First-principles data

hexagonal La2O3 (P-3m1), Ge on La's site next to a vacancy of O, charge 0, spin 1/2, on the O site with 4 La at a mean 2.39 Å, about Cs symmetry, nucleus: O with 4 La at 2.32 to 2.57 Å, part of the defect, 3.39 Å from the atom with the most spin / r2SCAN on HSE06 geometries (remark: this charge is never the stable one) / nuclear quadrupole coupling constant of ¹⁷O -1.36 MHz / Voronoi atomic spin population ρ 0.026 electrons
alpha-germanium, Bi–vacancy complex (Bi_Ge–V_Ge), lowest-energy structure taken separately for each charge / DD-r2SCAN / lowest principal value of the force dipole tensor at defect charge q = -2, Fermi level at the top of the valence band (positive when it dilates the crystal) -5.0 eV / intermediate principal value of the elastic dipole tensor (positive = expansive) for charge state -2, Fermi level at the VBM -2.2 eV / largest principal elastic dipole component, q = -2, Fermi level referenced to and set at the VBM (positive sign for lattice dilation) 2.7 eV
pristine C54 TiSi₂(001), Cl atom (bonded to Ti of the surface; one of 3 alike) of reacted PCl3 (split into P (on Si and Ti) and 3 × Cl (on Ti)), surface coverage 0.64 nm⁻² / RPBE ΔSCF on r2SCAN+rVV10 geometries (remark: not checked against measurements; the thin slab distorts; the surface is metastable, as it has a lower form; other products may be lower) / Cl 2p3/2 BE shift (after adding the work function of the surface without adsorbates, reference: Cl attached to P in PCl₃ vapor) -4.76 eV
amorphous In-Ga-Zn oxide (In:Ga:Zn = 5:1:6), Zn atom (bonded to 4 O; 2.20 Å from the defect) at an O vacancy (charge +2; the missing O was bonded to 2 In and 2 Zn; nearest metals Zn at 2.2 Å, In at 2.2 Å, Zn at 2.6 Å, In at 2.6 Å and Ga at 3.3 Å) / HSE06 on r2SCAN geometries (remark: such values missed their lab check; a learned potential made the glass) / zinc-67 quadrupolar coupling C_Q -26.8 MHz
OH on CO/Ir(111) at a precoverage of 7.8 CO/nm², slab cell with a surface area of 1.03 nm² / rev-vdW-DF2 / net charge of the adsorbed species by Bader analysis -0.42 e / adsorption-induced work function change 0.00 eV / maximum harmonic vibrational wavenumber of the adsorbate 3635 cm^-1
Si₀.₅Ge₀.₅(100) p(2×2) buckled-dimer surface with 13.1 Br atoms nm⁻² adsorbed on the initially clean surface, removal of one surface atom as GeBr2(g), 1.23 nm² slab cell / RPBE//r2SCAN+rVV10 (remark: not checked against measurements; a rebuilt layer, which a real surface needn't reach; an upper bound; one random arrangement of the alloy) / E_rem, lowest value among the sites found, any ligands sourced from the surface -0.03 eV
gaseous SiFBr2, name: dibromofluorosilyl radical / G0W0@ωB97X-D3(BJ)//ωB97X-D3(BJ) (remark: not checked against measurements) / IE of occupied level 7, numbered from the top with degenerate levels merged 13.5 eV / IE of occupied level 8, numbered from the top with degenerate levels merged 15.3 eV / IE of occupied level 9, numbered from the top with degenerate levels merged 15.8 eV / IE of occupied level 10, numbered from the top with degenerate levels merged 16.6 eV / IE of occupied level 11, numbered from the top with degenerate levels merged 19.0 eV / IE of occupied level 12, numbered from the top with degenerate levels merged 24.7 eV
Mo₃Al (Pm3̄n), Cu substituting for Al (Cu_Al), Δμi ≤ 0 and vacancy E_f ≥ 0 as the only bounds on the rich limits, no limits from other compounds / PBEsol on r2SCAN geometries (remark: not checked against measurements) / solution energy of Cu under Mo-rich conditions, relative to bulk Cu 0.38 eV / solution energy of Cu under Al-rich conditions, relative to bulk Cu 1.34 eV
Co(PF₃)(a) → Co(a) + PF₃(a) on the (110) face of CoSi₂ exposing both Co and Si / rev-vdW-DF2 / transition-state Co–P bond length for the bond being broken 2.35 Å / imaginary frequency of the transition state (magnitude, rigid slab) 112 cm^-1 / net Bader charge of the adsorbate at the transition state -0.34 e / ZPE correction to Ea,fwd -0.03 eV
IrCl₃ + H₂O₂ → Ir(OOH)Cl₂ + HCl (gas-phase protonolysis) / r2SCAN-D4//ωB97X-D3(BJ) (remark: the same calculation in ωB97M-V missed its lab check on activation energies; the saddle lies below the separated products; strong spin-orbit coupling is left out) / activation enthalpy ΔH‡ at 298 K for the triplet pathway from isolated reactants -44.7 kJ/mol
ruthenium (Ru) (P6₃/mmc), ordered alloy with cadmium at a site fraction x = 1/16 on the ruthenium sublattice, Ru₁₅Cd (P6̄m2), uncharged cell / PBEsol / lattice constant a_avg expressed for the parent unit cell 2.708 Å / average lattice constant ⟨c⟩ in terms of the host cell 4.291 Å
Si(100)-(2×1), with one OH and one H on each dimer, and every OH on the same side of the row, surface O atom (bonded to Si, and to Al of the adsorbate; 0.1 Å below the adsorbate-free surface's top heavy atom) beside reacted Al(NMe2)3 (turned into C6H19AlN3 (with H from the slab, on O)), coverage 0.85 per nm² / r2SCAN on r2SCAN+rVV10 geometries (remark: the surface is metastable, as it has a lower form; other products may be lower) / Bader atomic charge q(O) in the electronic ground state -1.64 e / Bader charge of O with the core hole (hole charge included) -0.95 e
dissociation of adsorbed CHOH into COH* and H* on Al-terminated ZrAl₃(110) (D0₂₃ structure) / rev-vdW-DF2 (remark: not checked against measurements) / energy of reaction with all species adsorbed separately 0.43 eV
a-Al₂O₃ with OH coverage of 7.2 nm⁻², C atom (bonded to 4 C; one of 2 alike) of intact adsorbed 2,2,6,6-tetramethyl-3,5-heptanedione (enol), surface coverage 0.45 nm⁻² / HSE06 ΔSCF on r2SCAN+rVV10 geometries (remark: not checked against measurements; one small patch, and a learned potential made the glass; the surface is metastable, as it has a lower form) / core-level C 1s binding-energy shift (relative to C bonded to 4 C in gaseous Hthd, a mean over 2 such atoms) -0.04 eV
OsAl (Pm3̄m), Y substituting for Os (Y_Os) / optB86b-vdW on r2SCAN geometries (remark: not checked against measurements) / dissolution energy of Y with elemental bulk Y and Os as reference states 1.22 eV
monoclinic hafnium oxide, Ca–Sn complex (Ca_Hf–Sn_Hf), charge -2, atom: Ca with 7 O at 2.21 to 2.43 Å, part of the defect / PBEsol ΔSCF on r2SCAN geometries (remark: such values missed their lab check, which had only other elements) / Ca 2p core-level binding energy shift relative to substitutional Ca on the Hf site in charge state -2 0.10 eV